Q: What does r²SCAN give for Ba<sub>2</sub>MnO<sub>2</sub>Cl<sub>2</sub> (space group I4/mmm) (using the Sr<sub>2</sub>MnO<sub>2</sub>Cl<sub>2</sub> cell parameters)?
A: The magnetic moment per atom is 0.7 μB/atom.

Q: What does PET-MAD-S 1.6 (machine-learned potential) give for niobium arsenide (NbAs) (space group I4<sub>1</sub>md) ([100]–[001] shear strain: +1.8%)?
A: The lowest Γ-point phonon frequency excluding acoustic modes (imaginary reported as negative) is 146.4 cm-1.

Task: estimate the PBEsol result for Hf<sub>2</sub>CAs (space group P6<sub>3</sub>/mmc).
Answer: density of states N(E) averaged over approximately E<sub>F</sub> ± 0.2 eV 0.575 states/eV per atom, isotropic shear modulus μ (Hill approximation) 96.52 GPa, VRH-averaged elastic modulus E 245.8 GPa, elastic constant C<sub>11</sub> 256.8 GPa, elastic constant C<sub>12</sub> 117.7 GPa and elastic constant C<sub>13</sub> 146.3 GPa

Q: What does r²SCAN give for La<sub>2</sub>Rh<sub>6</sub>BC (space group Fm-3m)?
A: The enthalpy of formation is -0.6 eV atom⁻¹.